| Compound | Symmetry | System | Theory | Remark | Result |
|---|---|---|---|---|---|
| trigonal Ti3S5Te | P3m1 | Sb replacing Te (Sb_Te), 1/4 substitution | MACE-MPA-0 (machine-learned potential) | doubtful: it includes the strain energy of another functional's geometry | substitution energy E_sub 0.71 eV |
| monoclinic Fe3Ni8(001) | C2/m | t_film = 8.6 Å | r²SCAN | - | N(E) within ~0.2 eV of E_F 0.774 states/eV per atom; spin polarization near E_F -64.80 %; maximum spin magnetic moment on a single atom 3.237 μ_B |
| monoclinic Ba2SiTe4 | P2_1/m | - | evGW0@r²SCAN | - | calculated widest gap in the density of states around E_F 2.322 eV; calculated E_LUMO − E_HOMO 2.322 eV |
| tetragonal MgLa2Cu4Si3 | P-4m2 | In replacing Mg (In_Mg), 1/4 substitution | r²SCAN | - | substitution energy E_sub -0.37 eV |
| tetragonal ordered In0.8Al0.2As(100) | I-4 | t_film = 9.5 Å | PBEsol | - | conduction band minimum below the vacuum level 3.95 eV |
| RbCoBiCl6 | P312 | (11-20) surface, 10.0 Å film | r²SCAN+rVV10 | - | maximum spin magnetic moment on a single atom 2.641 μ_B |
| CuSn2As3 | Cc | (010) surface, 18.7 Å film | PBEsol | - | calculated VBM–CBM gap 0.00 eV |
| ordered Hf0.5Zr0.5STe | - | Bi replacing Te (Bi_Te) (next to 2 Hf and 1 Zr) in a sheet, 25% Bi-doped | r²SCAN | - | vertical distance between the top and bottom atoms 3.905 angstrom; average distance from the dopant site to its 3 nearest neighbors 3.071 angstrom; relative change in area per atom -2.407 % |
| monoclinic Sc8S4AsSe7 | C2 | small pair separation | LDA | - | calculated widest gap in the density of states around E_F 0.391 eV; calculated E_LUMO − E_HOMO 0.391 eV |
| rhombohedral ScSnO2 | R-3m | - | MACE-MPA-0 (machine-learned potential) | - | cell volume per atom 15.1 Å³ per atom |
| LaN2 | C2/c | - | r²SCAN | - | cell parameter a 6.741 angstrom; unit-cell parameter b 4.124 angstrom; unit-cell edge length c 6.505 angstrom; calculated density 6.299 g/cm3; mean distance to the closest neighbouring atom 1.656 angstrom; cell angle beta (conventional cell) 103.3 degrees |
| monoclinic CrIrNi | P2_1/m | - | PET-OMat-S (machine-learned potential) | - | VRH shear modulus G 112.2 GPa; Young's modulus E in the Hill approximation 292.3 GPa; Poisson's ratio (Voigt–Reuss–Hill average) 0.302; polycrystalline P-wave velocity 5.390 km/s; transverse elastic wave velocity in the polycrystal 2.871 km/s; θ_D^el 413.6 K |